Relaxed structures from a DFT study of Zr on Mg's site in Mg3CdTe4 (P-43m)

They can include metastable forms and reference structures, such as a clean host or a free molecule. Learned potentials proposed many of the starting structures, and made any amorphous part.

A periodic cell (Cd6Mg17Te24Zr, charge -4, net moment 2 μB), relaxed in DD-RSH-CAM with forces of up to 0.11 eV/Å left:
48
Lattice="6.4584 -6.4584 6.4584 6.4584 -6.4584 -6.4584 6.4584 12.9167 0" pbc="T T T"
Te 11.288 4.845 -4.935
Te 8.2 -4.958 -4.776
Te 11.358 -1.616 -4.788
Zr 6.591 -2.915 -3.474
Mg 9.493 -0.111 -3.345
Mg 12.886 -3.276 -3.178
Mg 12.838 3.32 -3.155
Mg 9.842 -6.427 -3.071
Mg 9.845 6.354 -3.039
Te 4.838 -4.495 -1.81
Te 8.218 -8.158 -1.672
Te 14.526 -1.565 -1.671
Te 11.227 1.537 -1.72
Te 7.929 4.834 -1.66
Te 11.329 -11.178 -1.588
Te 1.663 -1.639 -1.626
Te 11.445 -4.864 -1.508
Te 4.711 1.686 -1.544
Te 8.173 -1.593 -1.447
Cd 11.857 5.507 -1.087
Mg 9.883 3.475 -0.171
Mg 16.127 -3.161 -0.074
Mg 9.674 -3.42 0.043
Mg 3.3 -3.17 0.007
Cd 12.868 0.018 -0.005
Cd 6.488 0.096 0.044
Mg 16.086 3.21 0.094
Mg 3.042 3.396 0.139
Cd 6.488 6.504 0.066
Cd 13.949 -7.411 0.98
Te 11.038 -7.886 1.531
Te 7.914 -4.959 1.491
Te 11.237 -1.646 1.593
Te 8.175 1.833 1.552
Te 14.565 -4.59 1.665
Te 4.862 -1.587 1.664
Te 14.562 1.518 1.712
Te 8.126 8.172 1.668
Te 11.318 4.825 1.848
Mg 6.56 -3.26 3.114
Mg 9.673 0.071 3.103
Mg 9.553 -6.316 3.204
Mg 12.767 -3.238 3.255
Mg 12.958 3.188 3.283
Mg 9.744 6.529 3.286
Te 8.133 -1.586 4.624
Te 11.261 1.607 4.838
Cd 6.514 -6.429 6.429

A periodic cell (Cd6Mg17Te24Zr, charge -3, net moment 3 μB), relaxed in DD-RSH-CAM with forces of up to 0.11 eV/Å left:
48
Lattice="6.4584 -6.4584 6.4584 6.4584 -6.4584 -6.4584 6.4584 12.9167 0" pbc="T T T"
Cd 6.54 -6.381 -6.425
Te 8.206 -4.877 -4.785
Te 11.279 4.906 -4.849
Zr 6.53 -2.899 -3.479
Mg 9.362 -0.213 -3.428
Mg 12.838 3.233 -3.255
Mg 12.826 -3.269 -3.159
Mg 6.466 3.261 -3.2
Mg 9.712 6.566 -3.242
Mg 9.763 -6.398 -3.11
Te 4.882 -4.654 -1.797
Te 11.16 1.57 -1.781
Te 14.543 -1.578 -1.7
Te 14.467 4.831 -1.702
Te 11.274 -11.245 -1.626
Te 4.817 1.673 -1.606
Te 8.138 4.889 -1.647
Te 11.446 -4.936 -1.519
Te 8.168 -1.663 -1.423
Mg 3.278 -3.198 -0.083
Cd 12.824 0.016 -0.095
Mg 9.706 3.212 -0.063
Cd 12.802 6.533 -0.106
Mg 9.791 -3.363 -0.006
Mg 16.147 -3.124 -0.032
Cd 6.479 0.015 0.031
Mg 3.138 3.32 0.043
Mg 16.039 3.257 -0.028
Cd 6.498 6.487 0.018
Cd 13.908 -7.465 0.937
Te 10.987 -7.915 1.454
Te 8.034 -4.839 1.602
Te 14.568 -4.591 1.6
Te 4.772 -1.617 1.635
Te 11.314 -1.629 1.632
Te 14.472 1.618 1.589
Te 8.096 1.74 1.644
Te 4.901 4.837 1.621
Te 11.252 4.81 1.621
Te 8.127 8.169 1.618
Mg 9.706 0.046 3.145
Mg 9.643 -6.413 3.246
Mg 6.441 -3.212 3.158
Mg 12.897 3.238 3.202
Mg 9.707 6.502 3.205
Te 8.152 -1.643 4.613
Te 11.282 1.658 4.83
Te 14.507 4.818 4.801

A periodic cell (Cd6Mg17Te24Zr, charge -1, net moment 3 μB), relaxed in DD-RSH-CAM:
48
Lattice="6.4584 -6.4584 6.4584 6.4584 -6.4584 -6.4584 6.4584 12.9167 0" pbc="T T T"
Cd 6.477 -6.429 -6.429
Te 8.189 -4.823 -4.88
Te 11.227 4.865 -4.859
Te 11.272 -1.621 -4.843
Te 8.152 1.724 -4.821
Zr 6.487 -2.997 -3.432
Mg 12.878 3.277 -3.286
Mg 9.779 -6.345 -3.165
Mg 12.796 -3.274 -3.174
Mg 9.697 0.049 -3.244
Mg 9.682 6.518 -3.236
Te 8.042 -8.031 -1.735
Te 4.84 -4.734 -1.71
Te 14.522 -1.615 -1.699
Te 4.896 1.588 -1.664
Te 8.093 4.852 -1.662
Te 11.267 -11.268 -1.64
Te 8.215 -1.595 -1.593
Te 11.306 1.681 -1.645
Te 11.454 -4.96 -1.501
Cd 6.441 -6.401 -0.052
Mg 9.793 -3.321 -0.072
Mg 16.13 -3.193 -0.073
Mg 3.288 3.212 -0.079
Mg 16.012 3.219 -0.112
Mg 3.239 -3.192 -0.04
Cd 6.536 -0.032 0.033
Cd 12.886 -0.028 -0.015
Mg 9.678 3.253 -0.025
Cd 6.459 6.467 -0.001
Cd 13.597 -7.279 0.822
Te 10.93 -8.011 1.535
Te 8.038 -4.743 1.601
Te 4.791 -1.599 1.627
Te 11.263 -1.642 1.635
Te 14.508 1.632 1.608
Te 8.084 1.713 1.648
Te 11.268 4.863 1.603
Te 8.092 8.142 1.61
Mg 9.584 -6.357 3.244
Mg 6.414 -3.184 3.216
Mg 12.917 -3.219 3.209
Mg 9.679 0.041 3.195
Mg 12.904 3.262 3.187
Mg 9.674 6.491 3.205
Te 8.151 -1.664 4.748
Te 11.291 1.658 4.795
Te 14.513 4.839 4.809
